Relaxed structures from a DFT study of an O vacancy near the interface of Al2O3 on In0.5Ga0.5As(110)

They can include metastable forms and reference structures, such as a clean host or a free molecule. Learned potentials proposed many of the starting structures, and made any amorphous part.

A periodic cell (Al60As54Ga30H4In24O89), relaxed in r2SCAN:
261
Lattice="11.849 0 0 0 12.4576 0 0.4713 -0.3127 30.4117" pbc="T T T"
As 1.619 4.075 0.183
As 1.598 8.184 0.219
As 7.382 8.235 0.19
As 7.819 4.086 0.415
As 1.576 12.367 0.359
Ga 3.066 6.141 0.519
Ga 9.097 1.867 0.636
Ga 8.907 6.407 0.65
Ga 8.956 10.017 0.731
As 7.737 12.257 0.811
Ga 2.686 2.029 0.925
Ga 2.7 10.248 0.862
H 8.523 12.273 2.106
In 0.211 4.098 2.4
In 6.107 4.125 2.5
In 0.255 8.183 2.472
In 6.068 8.18 2.481
As 4.435 2.081 2.643
As 4.432 6.136 2.602
As 10.416 6.163 2.581
As 4.403 10.22 2.627
In 0.159 12.319 2.563
As 10.474 1.996 2.653
As 10.431 10.209 2.681
In 5.836 12.368 2.718
As 1.688 4.101 4.616
As 7.642 4.083 4.641
As 7.618 8.218 4.623
Ga 3.06 2.036 4.733
Ga 8.987 1.999 4.676
Ga 3.125 6.138 4.689
Ga 9.019 6.163 4.664
As 1.73 8.199 4.652
Ga 3.068 10.285 4.717
Ga 8.98 10.29 4.701
As 1.725 12.378 4.681
As 7.589 12.379 4.703
In 0.109 -0.057 6.746
In 0.103 4.088 6.709
In 6.047 8.227 6.736
In 11.95 8.238 6.71
In 6.034 -0.053 6.821
As 4.431 2.024 6.8
As 10.348 2.01 6.757
In 6.054 4.089 6.753
As 4.445 6.154 6.77
As 10.353 6.162 6.755
As 4.451 10.311 6.755
As 10.352 10.323 6.764
As 1.691 -0.045 8.84
As 1.673 4.107 8.824
Ga 3.053 6.178 8.815
Ga 9.002 6.176 8.85
As 1.68 8.256 8.809
As 7.644 8.251 8.826
Ga 3.054 10.329 8.792
Ga 8.996 10.339 8.848
As 7.632 -0.04 8.896
Ga 3.05 2.042 8.87
Ga 9 2.031 8.858
As 7.633 4.1 8.857
As 4.476 10.339 10.802
In 11.932 -0.03 10.921
As 4.423 2.053 10.95
In 11.944 4.108 10.93
As 4.445 6.18 10.856
In 6.048 8.249 10.912
In 11.93 8.28 10.901
As 10.316 10.353 10.943
In 6.025 -0.011 10.983
As 10.326 2.047 10.963
In 6.054 4.11 10.966
As 10.338 6.187 10.951
Ga 3.141 10.345 12.842
Ga 3.075 6.199 12.892
As 1.734 8.291 12.937
As 1.763 -0.056 12.954
As 1.721 4.124 12.997
Ga 8.953 6.215 13.035
Ga 8.893 10.383 12.999
As 7.555 0.022 13.116
Ga 3.097 2.051 13.052
Ga 8.953 2.06 13.062
As 7.564 4.142 13.125
As 7.565 8.272 13.051
As 4.583 10.483 14.842
In 11.861 -0.112 14.877
In 11.945 4.151 15.05
As 4.312 6.234 15.008
In 11.918 8.396 14.963
As 10.224 10.343 15.048
As 10.448 2.038 15.061
As 10.383 6.253 15.072
As 4.385 2.036 15.219
In 5.969 8.267 15.173
In 5.933 4.159 15.268
In 6.277 0.058 15.467
Ga 2.94 10.37 16.591
Ga 2.56 6.508 16.713
Ga 2.691 2.222 17.037
As 7.935 3.91 17.005
As 1.557 0.005 17.089
Ga 8.941 6.156 17.097
As 1.371 8.603 17.215
As 1.365 4.365 17.337
As 7.538 8.209 17.279
Ga 9.192 10.246 17.336
Ga 9.631 1.718 17.414
As 7.872 -0.018 17.599
H 4.07 10.868 17.733
O 3.567 6.64 18.31
H 7.309 3.967 18.396
O 10.535 3.042 18.544
O 3.597 1.604 18.717
Al 3.686 12.257 18.729
O 9.962 5.852 18.922
O 10.556 0.636 18.96
O 5.087 4.156 19.096
Al 11.246 4.618 19.139
Al 12.133 -0.04 19.161
Al 3.867 5.326 19.399
O 5.096 9.02 19.426
O 5.341 12.118 19.354
Al 10.097 9.241 19.52
Al 3.828 7.865 19.551
Al 6.974 8.656 19.695
Al 4.166 2.756 19.933
O 8.747 8.116 19.945
Al 10.892 2.056 20.062
O 0.444 10.992 20.137
O 3.26 11.085 20.09
O 0.814 1.395 20.227
O 2.861 4.088 20.175
O 7.01 10.365 20.234
Al 6.378 4.104 20.334
Al 8.97 6.416 20.291
O 2.304 8.358 20.328
Al 5.106 10.579 20.281
Al 6.307 0.648 20.421
O 6.032 2.361 20.378
O 0.783 5.726 20.388
O 7.385 5.577 20.498
O 4.505 6.553 20.525
Al 1.889 10.11 20.534
O 11.386 8.504 20.586
O 10.94 3.79 20.764
O 9.85 10.513 20.778
Al 0.862 7.403 20.913
O 7.934 0.417 21.088
Al 8.296 11.128 21.145
Al 1.738 4.62 21.437
O 6.684 8.002 21.428
O 3.613 2.055 21.523
Al 1.889 1.739 21.582
Al 5.941 6.387 21.578
O 10.324 1.342 21.671
O 5.52 4.551 21.841
Al 11.283 10.078 21.801
O 5.343 0.282 21.88
O 9.834 6.143 21.868
O 5.009 10.147 22.057
Al 10.2 4.394 22.222
O 1.275 9.881 22.173
Al 8.559 1.529 22.34
O 1.224 3.175 22.376
O 8.78 3.375 22.587
Al 6.522 9.319 22.61
O 2.689 5.381 22.724
O 0.648 7.088 22.718
O 7.818 10.541 22.72
O 1.415 0.511 22.796
Al 11.407 0.54 22.827
Al 4.997 1.887 22.79
Al 10.711 7.286 23
O 10.548 8.998 23.122
Al 4.745 11.584 23.088
O 6.782 2.057 23.224
O 5.231 6.578 23.171
O 11.061 11.354 23.182
Al 4.435 4.978 23.32
O 11.251 4.497 23.625
Al 1.982 9.606 23.709
O 8.936 0.534 23.822
O 4.451 3.311 23.947
Al 2.032 6.58 23.907
O 2.938 8.149 23.893
O 4.151 0.709 24.02
Al 7.603 3.425 24.001
Al 0.606 3.079 24.133
O 3.195 10.895 24.078
O 11.324 1.67 24.193
O 6.141 8.71 24.216
O 6.109 11.607 24.186
Al 2.363 0.541 24.325
Al 7.877 11.551 24.282
Al 4.58 7.616 24.419
Al 10.732 10.146 24.528
O 10.184 6.783 24.607
O 6.787 4.72 24.713
O 2.132 2.236 24.815
O 3.673 5.957 24.917
O 0.727 9.761 24.908
Al 9.795 1.507 25.047
O 8.885 10.311 25.032
Al 11.29 5.371 25.206
O 8.81 2.963 25.279
O 0.965 6.398 25.383
Al 5.668 0.229 25.512
Al 3.745 2.739 25.458
O 12.149 3.84 25.741
O 7.43 0.162 25.949
Al 6.568 8.486 25.926
Al 3.228 10.945 25.9
O 2.102 -0.156 25.953
O 7.555 6.988 26.07
Al 9.312 7.038 26.138
O 4.839 8.136 26.162
O 4.931 1.667 26.325
Al 6.842 5.316 26.334
O 10.793 10.287 26.374
O 4.823 11.328 26.387
O 3.044 3.921 26.666
Al 3.819 5.56 26.652
O 10.239 5.636 26.709
O 10.107 1.422 26.752
O 2.506 9.652 26.828
Al 0.643 9.896 26.758
Al 9.012 10.07 26.81
O 7.119 9.786 26.985
Al 8.957 3.016 27.087
Al 1.352 3.638 27.143
Al 1.201 6.777 27.137
O 5.392 5.443 27.18
O 9.457 8.344 27.311
O 2.912 6.903 27.445
O 7.752 4.29 27.477
Al 3.733 8.507 27.533
O 12.157 8.228 27.583
Al 1.756 0.328 27.709
Al 7.83 0.252 27.672
O 0.936 1.968 27.725
Al 5.721 10.64 27.795
O 0.76 5.203 27.904
O 0.524 11.464 27.914
O 9.072 11.467 27.968
Al 4.898 1.204 28.14
O 7.993 1.923 28.141
Al 11.08 1.837 28.164
O 10.375 3.47 28.245
O 6.198 -0.173 28.336
O 3.338 0.538 28.301
Al 10.866 5.163 28.303
Al 10.68 8.215 28.634
O 4.697 9.495 28.563
Al 10.742 11.467 28.748
Al 6.967 3.282 28.822
O 5.426 2.581 29
O 10.526 6.546 29.331
O 10.699 0.705 29.437
O 10.601 9.8 29.473
H 4.607 5.839 29.786

A periodic cell (Al60As54Ga30H4In24O89, charge +1, net moment 1 μB), relaxed in r2SCAN:
261
Lattice="11.849 0 0 0 12.4576 0 0.4713 -0.3127 30.4117" pbc="T T T"
As 1.607 4.066 0.174
As 1.587 8.174 0.212
As 7.368 8.235 0.184
As 7.814 4.091 0.416
As 1.569 12.359 0.351
Ga 3.054 6.131 0.512
Ga 9.086 1.872 0.636
Ga 8.895 6.412 0.652
Ga 8.941 10.017 0.731
Ga 2.693 10.238 0.85
As 7.726 12.258 0.803
Ga 2.675 2.021 0.918
H 8.512 12.271 2.098
In 0.196 4.088 2.389
In 6.096 4.115 2.491
In 0.244 8.173 2.463
In 6.054 8.168 2.472
As 4.425 2.071 2.636
As 4.42 6.123 2.594
As 10.407 6.155 2.58
As 4.392 10.208 2.619
In 0.146 12.308 2.551
As 10.465 1.987 2.653
As 10.421 10.199 2.677
In 5.823 12.357 2.703
As 1.678 4.083 4.605
As 7.633 4.065 4.634
As 1.722 8.181 4.643
As 7.608 8.2 4.614
Ga 3.048 2.019 4.72
Ga 8.975 1.981 4.67
Ga 3.114 6.119 4.679
Ga 9.007 6.145 4.656
Ga 3.056 10.268 4.705
Ga 8.968 10.272 4.691
As 1.715 12.361 4.669
As 7.58 12.361 4.688
In 6.044 4.065 6.739
In 11.941 4.066 6.693
As 10.343 6.138 6.749
In 6.036 8.203 6.72
In 11.94 8.213 6.694
As 4.442 10.286 6.744
In 11.948 12.376 6.73
As 4.422 2.001 6.789
As 10.341 1.986 6.753
As 4.436 6.129 6.762
As 10.345 10.298 6.754
In 6.021 12.381 6.795
As 1.684 -0.074 8.826
Ga 8.991 2.002 8.846
As 1.665 4.078 8.811
As 7.626 4.069 8.847
Ga 3.045 6.148 8.801
Ga 8.992 6.146 8.837
As 1.673 8.225 8.794
As 7.634 8.22 8.815
Ga 3.044 10.298 8.773
Ga 8.987 10.306 8.83
As 7.629 -0.071 8.867
Ga 3.04 2.015 8.85
As 4.437 6.143 10.849
As 4.466 10.301 10.788
In 11.928 -0.064 10.9
In 6.011 -0.045 10.93
As 4.416 2.021 10.934
In 6.048 4.077 10.948
In 11.941 4.078 10.913
As 10.331 6.151 10.943
In 6.039 8.213 10.893
In 11.924 8.237 10.878
As 10.318 10.317 10.926
As 10.327 2.015 10.958
Ga 3.116 10.294 12.811
As 1.755 -0.095 12.941
Ga 3.084 6.149 12.889
As 1.73 8.235 12.917
Ga 3.085 2.014 13.023
Ga 8.95 2.035 13.043
As 1.711 4.082 12.992
Ga 8.964 6.184 13.028
As 7.568 8.236 13.033
Ga 8.893 10.338 12.966
As 7.564 -0.014 13.054
As 7.571 4.113 13.112
As 4.541 10.386 14.822
In 11.886 -0.144 14.887
As 4.337 6.185 15.005
In 11.947 8.35 14.959
As 10.241 10.306 15.014
As 10.45 1.996 15.064
In 11.959 4.125 15.061
As 10.388 6.218 15.081
As 4.37 2.025 15.203
In 5.994 8.208 15.154
In 6.149 -0.005 15.294
In 5.968 4.106 15.251
Ga 2.931 10.381 16.603
Ga 2.597 6.504 16.71
Ga 2.7 2.23 17.045
As 1.562 0.019 17.093
As 7.949 3.843 17.054
Ga 8.988 6.089 17.128
As 8.023 -0.171 17.205
As 1.382 8.59 17.219
As 1.395 4.376 17.337
As 7.53 8.104 17.287
Ga 9.239 10.03 17.285
Ga 9.688 1.805 17.439
H 4.124 10.941 17.689
O 3.589 6.663 18.314
H 7.305 3.925 18.429
O 10.622 3.095 18.555
Al 3.762 -0.172 18.722
O 3.627 1.621 18.722
O 10.538 0.689 18.943
O 9.986 5.864 18.938
O 5.103 4.184 19.114
Al 12.124 -0.006 19.153
Al 11.308 4.672 19.19
O 5.442 12.162 19.345
Al 3.884 5.355 19.412
O 5.129 9.037 19.413
Al 10.117 9.233 19.536
Al 3.85 7.892 19.552
Al 6.998 8.653 19.704
Al 4.169 2.788 19.943
O 8.764 8.12 19.956
Al 10.911 2.099 20.079
O 0.475 11.023 20.115
O 3.318 11.112 20.065
O 0.812 1.418 20.229
O 2.868 4.119 20.177
O 7.059 10.374 20.191
Al 8.982 6.422 20.307
O 2.326 8.393 20.324
Al 5.161 10.597 20.265
O 6.034 2.39 20.389
Al 6.38 4.129 20.369
O 0.789 5.744 20.388
Al 6.268 0.689 20.525
O 7.395 5.595 20.509
O 4.519 6.584 20.536
Al 1.926 10.153 20.527
O 11.409 8.524 20.586
O 10.941 3.817 20.791
O 9.875 10.537 20.759
Al 0.887 7.43 20.919
O 7.928 0.436 21.065
Al 8.315 11.142 21.137
O 6.699 8.025 21.439
O 3.608 2.088 21.531
Al 1.755 4.641 21.455
Al 1.885 1.76 21.594
Al 5.946 6.414 21.6
O 10.323 1.355 21.664
Al 11.301 10.097 21.802
O 5.291 0.302 21.913
O 5.527 4.581 21.867
O 9.842 6.161 21.882
O 5.04 10.175 22.041
Al 10.194 4.413 22.248
O 1.296 9.915 22.163
Al 8.562 1.547 22.336
O 1.224 3.198 22.386
O 8.772 3.389 22.59
Al 6.533 9.338 22.628
O 2.705 5.403 22.735
O 0.662 7.105 22.718
O 7.822 10.569 22.71
O 1.41 0.532 22.804
Al 11.402 0.559 22.835
Al 4.963 1.909 22.835
Al 10.725 7.302 23.012
O 10.558 9.014 23.111
Al 4.728 11.582 23.113
O 6.765 2.071 23.215
O 5.238 6.609 23.189
O 11.061 11.37 23.175
Al 4.452 5.004 23.358
O 11.25 4.518 23.643
Al 1.984 9.617 23.71
O 8.934 0.554 23.814
Al 2.04 6.594 23.923
O 2.94 8.162 23.897
O 4.131 0.721 24.044
O 4.439 3.328 23.969
Al 7.587 3.436 24.005
O 3.209 10.888 24.084
O 11.315 1.693 24.194
Al 0.601 3.101 24.151
O 6.14 8.742 24.23
O 6.108 11.631 24.187
Al 2.346 0.569 24.344
Al 7.876 11.572 24.288
Al 4.58 7.642 24.437
Al 10.73 10.159 24.526
O 10.192 6.808 24.617
O 6.761 4.729 24.712
O 2.124 2.259 24.831
O 3.679 5.973 24.931
O 0.727 9.775 24.902
O 8.88 10.323 25.026
Al 9.785 1.525 25.052
Al 11.293 5.391 25.225
O 8.796 2.978 25.279
O 0.969 6.415 25.392
Al 5.67 0.24 25.53
Al 3.737 2.755 25.486
O 12.146 3.858 25.759
O 7.436 0.175 25.949
Al 6.569 8.503 25.94
Al 3.227 10.957 25.908
O 2.092 -0.15 25.956
O 7.553 7.002 26.065
Al 9.31 7.056 26.145
O 4.839 8.156 26.176
O 4.934 1.683 26.334
Al 6.837 5.331 26.336
O 10.79 10.299 26.362
O 4.824 11.337 26.391
O 3.038 3.939 26.685
Al 3.816 5.576 26.671
O 10.232 5.652 26.716
O 10.101 1.443 26.753
O 2.501 9.666 26.832
Al 0.637 9.911 26.758
Al 9.013 10.087 26.809
O 7.119 9.805 26.993
Al 8.952 3.033 27.091
Al 1.346 3.655 27.166
O 5.393 5.46 27.189
Al 1.199 6.796 27.151
O 9.452 8.362 27.315
O 7.747 4.307 27.477
O 2.91 6.921 27.455
Al 3.728 8.525 27.546
O 12.15 8.246 27.585
Al 1.748 0.337 27.721
Al 7.833 0.267 27.676
O 0.93 1.978 27.73
Al 5.72 10.654 27.805
O 0.753 5.223 27.915
O 0.513 11.474 27.916
O 9.076 11.483 27.966
O 7.986 1.94 28.14
Al 4.897 1.218 28.151
Al 11.073 1.852 28.17
O 10.371 3.485 28.25
O 6.198 -0.156 28.336
O 3.336 0.549 28.297
Al 10.859 5.179 28.312
Al 10.675 8.23 28.641
O 4.692 9.514 28.576
Al 6.96 3.298 28.824
Al 10.738 11.48 28.763
O 5.42 2.597 29.008
O 10.517 6.562 29.338
O 10.692 0.721 29.444
O 10.593 9.812 29.481
H 4.594 5.828 29.778

A periodic cell (Al60As54Ga30H4In24O89, charge +1, net moment 1 μB), relaxed in HSE06:
261
Lattice="11.849 0 0 0 12.4576 0 0.4713 -0.3127 30.4117" pbc="T T T"
As 1.615 4.076 0.197
As 1.594 8.173 0.231
As 7.375 8.23 0.198
As 7.816 4.08 0.419
As 1.58 12.369 0.36
Ga 3.068 6.136 0.526
Ga 9.095 1.87 0.639
Ga 8.904 6.406 0.655
Ga 8.959 10.006 0.734
As 7.756 12.251 0.84
Ga 2.685 2.03 0.943
Ga 2.696 10.242 0.873
H 8.56 12.265 2.126
In 0.207 4.092 2.405
In 6.108 4.115 2.5
In 0.254 8.171 2.478
In 6.068 8.171 2.486
As 4.442 6.125 2.606
As 10.419 6.154 2.585
As 4.41 10.21 2.631
In 0.157 12.312 2.555
As 10.48 1.989 2.655
As 4.444 2.071 2.652
As 10.441 10.2 2.681
In 5.837 12.357 2.71
As 1.686 4.086 4.617
As 7.642 4.068 4.639
As 7.617 8.205 4.624
Ga 3.059 2.02 4.731
Ga 8.987 1.984 4.672
Ga 3.126 6.121 4.687
Ga 9.017 6.149 4.661
As 1.731 8.183 4.653
Ga 3.067 10.271 4.714
Ga 8.981 10.276 4.695
As 1.722 12.364 4.674
As 7.588 12.364 4.693
In 0.103 4.07 6.701
In 6.054 4.068 6.74
In 6.047 8.208 6.728
In 11.95 8.217 6.7
In 0.11 12.38 6.734
As 4.439 2.004 6.797
As 10.357 1.99 6.756
As 4.454 6.134 6.768
As 10.358 6.143 6.753
As 4.458 10.292 6.752
As 10.361 10.303 6.758
In 6.034 12.384 6.799
As 1.69 -0.069 8.83
Ga 9.003 2.007 8.847
As 1.671 4.083 8.817
As 7.633 4.074 8.844
Ga 3.054 6.153 8.804
Ga 9.001 6.152 8.839
As 1.679 8.23 8.799
As 7.64 8.226 8.821
Ga 3.054 10.304 8.779
Ga 8.998 10.311 8.833
As 7.636 -0.066 8.87
Ga 3.05 2.019 8.855
As 4.479 10.308 10.795
In 11.938 -0.059 10.903
In 6.021 -0.04 10.93
As 4.429 2.025 10.939
In 6.054 4.082 10.938
In 11.95 4.084 10.916
As 4.451 6.149 10.851
As 10.346 6.158 10.944
In 6.048 8.219 10.896
In 11.934 8.243 10.88
As 10.333 10.322 10.929
As 10.342 2.019 10.959
Ga 3.122 10.301 12.817
As 1.756 -0.089 12.946
Ga 3.093 6.155 12.891
As 1.735 8.24 12.919
Ga 3.09 2.02 13.025
Ga 8.958 2.041 13.041
As 1.715 4.089 12.994
Ga 8.974 6.19 13.027
As 7.571 8.24 13.036
Ga 8.902 10.341 12.967
As 7.571 -0.01 13.051
As 7.577 4.118 13.093
As 4.551 10.39 14.829
In 11.888 -0.136 14.89
As 4.35 6.185 15.007
In 11.956 8.352 14.957
As 10.256 10.307 15.016
As 10.457 2.005 15.066
In 11.964 4.132 15.059
As 10.396 6.224 15.084
As 4.378 2.033 15.203
In 5.982 4.107 15.223
In 5.999 8.211 15.154
In 6.147 0.004 15.277
Ga 2.93 10.388 16.603
Ga 2.604 6.502 16.712
As 7.941 3.849 17.036
As 1.558 0.024 17.094
Ga 2.703 2.231 17.05
Ga 8.985 6.092 17.129
As 8.033 -0.163 17.174
As 1.386 8.591 17.217
As 1.39 4.376 17.337
As 7.528 8.111 17.288
Ga 9.237 10.025 17.281
Ga 9.692 1.817 17.438
H 4.141 10.961 17.688
O 3.586 6.655 18.322
H 7.225 3.944 18.368
O 10.612 3.098 18.565
Al 3.763 -0.175 18.731
O 3.624 1.617 18.73
O 10.54 0.698 18.938
O 9.971 5.858 18.943
O 5.092 4.179 19.128
Al 12.119 -0.005 19.159
Al 11.295 4.671 19.197
Al 3.875 5.352 19.423
O 5.122 9.031 19.418
O 5.437 12.161 19.364
Al 10.104 9.23 19.544
Al 3.841 7.889 19.554
Al 6.99 8.649 19.711
Al 4.157 2.784 19.953
O 8.753 8.111 19.961
Al 10.907 2.1 20.082
O 0.465 11.019 20.112
O 3.309 11.101 20.058
O 0.802 1.414 20.241
O 2.856 4.118 20.182
O 7.05 10.368 20.2
Al 8.969 6.414 20.312
O 2.314 8.388 20.318
Al 5.153 10.59 20.267
O 6.026 2.39 20.397
Al 6.359 4.129 20.387
O 0.78 5.745 20.39
Al 6.255 0.691 20.545
O 7.382 5.585 20.518
O 4.507 6.584 20.54
Al 1.913 10.147 20.517
O 11.399 8.523 20.593
O 10.936 3.816 20.796
O 9.862 10.529 20.771
Al 0.877 7.43 20.921
O 7.915 0.429 21.076
Al 8.303 11.136 21.148
O 6.686 8.022 21.444
O 3.596 2.09 21.537
Al 1.742 4.643 21.456
Al 1.874 1.764 21.602
Al 5.931 6.414 21.604
O 10.31 1.354 21.663
Al 11.296 10.091 21.806
O 5.273 0.311 21.925
O 5.507 4.585 21.872
O 9.834 6.157 21.884
O 5.031 10.183 22.044
O 1.292 9.912 22.157
Al 8.554 1.546 22.339
Al 10.188 4.41 22.251
O 1.216 3.202 22.388
O 8.768 3.385 22.596
Al 6.519 9.339 22.628
O 2.69 5.403 22.736
O 0.654 7.102 22.716
O 7.808 10.566 22.718
O 1.399 0.54 22.811
Al 11.39 0.56 22.834
Al 4.954 1.913 22.842
Al 10.72 7.299 23.012
O 10.562 9.012 23.121
Al 4.719 11.586 23.119
O 6.758 2.076 23.21
O 5.223 6.605 23.191
O 11.059 11.37 23.171
Al 4.431 5.005 23.357
O 11.243 4.516 23.642
Al 1.975 9.623 23.708
O 8.926 0.555 23.815
Al 2.031 6.596 23.922
O 2.928 8.166 23.898
O 4.431 3.33 23.972
Al 7.582 3.431 24.007
O 4.122 0.725 24.052
Al 0.591 3.099 24.147
O 3.197 10.897 24.081
O 11.303 1.695 24.19
O 6.129 8.733 24.227
O 6.099 11.635 24.188
Al 2.337 0.571 24.347
Al 7.867 11.575 24.292
Al 4.566 7.639 24.433
Al 10.731 10.165 24.527
O 10.185 6.802 24.613
O 6.765 4.724 24.715
O 2.114 2.259 24.83
O 3.662 5.975 24.925
O 0.725 9.79 24.903
Al 9.776 1.529 25.047
O 8.887 10.339 25.022
Al 11.289 5.391 25.22
O 8.784 2.973 25.282
O 0.961 6.415 25.389
Al 5.659 0.236 25.532
Al 3.729 2.748 25.483
O 12.142 3.858 25.751
O 7.425 0.172 25.944
Al 6.561 8.487 25.933
Al 3.213 10.961 25.906
O 2.084 -0.147 25.958
O 7.548 6.99 26.064
Al 9.303 7.048 26.138
O 4.832 8.143 26.166
O 4.924 1.677 26.334
Al 6.83 5.319 26.336
O 10.788 10.291 26.363
O 4.812 11.332 26.384
O 10.094 1.444 26.746
O 3.031 3.937 26.677
Al 3.807 5.576 26.662
O 10.227 5.647 26.706
O 2.496 9.665 26.826
Al 0.634 9.91 26.758
Al 9.01 10.081 26.8
O 7.115 9.795 26.974
Al 8.943 3.024 27.091
Al 1.192 6.792 27.147
Al 1.34 3.651 27.154
O 5.381 5.456 27.176
O 9.446 8.356 27.302
O 2.902 6.919 27.448
O 7.732 4.29 27.479
Al 3.723 8.522 27.532
O 12.147 8.242 27.581
Al 1.742 0.336 27.726
Al 7.825 0.258 27.668
O 0.923 1.979 27.73
Al 5.716 10.643 27.786
O 0.748 5.217 27.907
O 0.509 11.472 27.913
O 9.067 11.476 27.957
Al 4.89 1.203 28.145
O 7.986 1.925 28.14
Al 11.065 1.849 28.161
O 10.363 3.483 28.242
O 6.192 -0.171 28.323
O 3.329 0.542 28.296
Al 10.854 5.176 28.299
Al 10.667 8.225 28.627
O 4.695 9.502 28.554
Al 10.729 11.475 28.748
Al 6.96 3.277 28.828
O 5.424 2.571 29.008
O 10.512 6.557 29.323
O 10.685 0.715 29.429
O 10.585 9.807 29.467
H 4.609 5.836 29.787
